DFT results

| Crystal | Space group | Case | Method | Remark | Result |
|---|---|---|---|---|---|
| Mg2Pd4AuBi | R-3m | (11-20) surface, 9.1 Å film | PET-OMat-S (machine-learned potential) | - | γ$_{surf}$ 0.8 J/m2 |
| Ag$_3$Cu$_7$ | #99 | (110)-oriented surface, t$_{film}$ = 7.7 Å | LDA | doubtful | near-Fermi-level density of states (DOS, window half-width ≈ 0.2 eV) 0.330 states/eV per atom |
| lithium niobite (LiNbO$_2$) | - | $\mathrm{Ag_{Nb}}$ defect, 1/8 substitution | SCAN+rVV10 | - | total spin moment per cell 2 μB; largest local spin magnetic moment μ$_{spin}$ 0.374 μB |
| ordered In$_{0.25}$Ga$_{0.75}$P$_{0.75}$As$_{0.25}$ | #6 | - | HSE06 | - | mean interatomic distance between gallium and its 4 nearest neighbouring atoms 2.407 angstrom |
| ordered GaSe$_{0.5}$S$_{0.5}$ | #8 | - | r2SCAN+D3(BJ) | - | mean atomic volume 23 Å^3/atom |
| barium bismuthate (BaBiO$_3$) | #146 | $\mathrm{Ge_{Bi}}$ defect (site 2 of 2), 1/8 substitution | r²SCAN | - | calculated maximum gap around the Fermi energy 1.131 eV; calculated gap between the highest occupied and lowest unoccupied levels 0.506 eV |
| NaF$_3$ | #166 | - | vdW-DF2 | - | Voigt–Reuss–Hill shear modulus 5.76 GPa; modulus of elasticity (Hill average) 16.21 GPa; elastic modulus C$_{11}$ 34.26 GPa; elastic modulus C$_{12}$ 17.48 GPa; elastic modulus C$_{13}$ 26.30 GPa |
| CoNi$_2$Cu$_5$ | #160 | (11$\bar{2}$0)-oriented surface, t$_{film}$ = 6.2 Å | r2SCAN+rVV10 | - | near-Fermi-level density of states (DOS, window half-width ≈ 0.2 eV) 0.542 states/eV per atom; spin polarization near the Fermi level -46.95 %; largest local spin magnetic moment μ$_{spin}$ 2.146 μB |
| SrScP | P4/nmm | (100) surface, 22.9 Å film | HSE06 | doubtful: it includes the strain energy of another functional's geometry | γ$_{surf}$ 0.8 J/m2 |
| ZrTiSi | #129 | (100)-oriented surface, t$_{film}$ = 7.5 Å | r²SCAN | - | E$_{vac}$ − E$_F$ 3.8 eV |
| Mg$_4$Zn$_2$CoNiF$_{16}$ | #2 | - | LDA | - | largest local spin magnetic moment μ$_{spin}$ 2.542 μB |
| tetragonal scheelite bismuth vanadate | - | (101)-oriented surface, t$_{film}$ = 4.7 Å | PET-OMAD-S (machine-learned potential) | - | γ$_{surf}$ 0.3 J/m2 |